DFT results

Mg2Be4Se3Te3 (P3m1), at the lattice parameters of Cd2Be4Se3Te3 by r2SCAN0 -> calculated band gap Eg 3.0 eV
Li4Sr4Bi3Sb (I4mm) by HSE06 -> calculated band gap Eg 1.2 eV
LaGe4C4 (P-6m2) by PBEsol+D3(BJ) -> calculated band gap Eg 0.0 eV
FeCo7 (P-6m2) by HSE06 (remark: doubtful: the cell isn't fully relaxed) -> calculated band gap Eg 0.0 eV